* NaPH2 (space group C2/c): HSE06 calculated electronic band gap 3.13 eV
* PNF2 (space group Cmc21): optB86b-vdW calculated electronic band gap 5.74 eV
* BaGaAlO4 (space group C2): HSE06 calculated electronic band gap 5.36 eV
* Mg3Au2 (space group I4/mmm): r2SCAN calculated electronic band gap 0.00 eV